First-principles data

r2SCAN run on Cu2Co3PdSe8 in #160 finished: avg. Im ε_inter for λ from 800 to 2500 nm = 26
r2SCAN+rVV10 run on Zr2BrCl5 in #38 finished: average electron effective mass = 2.70 m_e
r2SCAN run on La3FeSn3 in #12 (remark: metallic, and in good metals electrons carry most of the heat) finished: ratio of bulk modulus to shear modulus = 1.71, longitudinal elastic wave velocity (vl) = 3.99 km s⁻¹, transverse elastic wave velocity vt = 2.29 km s⁻¹, vm = 2.54 km s⁻¹, Debye characteristic temperature = 246 K, minimum lattice contribution to the thermal conductivity = 0.50 W/m·K
r2SCAN+rVV10 run on YPu2I6 in C2/m finished: zz component of the Y electric-field-gradient tensor in its principal axis system = -2.02 ×10²¹ V/m², EFG asymmetry parameter η at the Y site = 0.42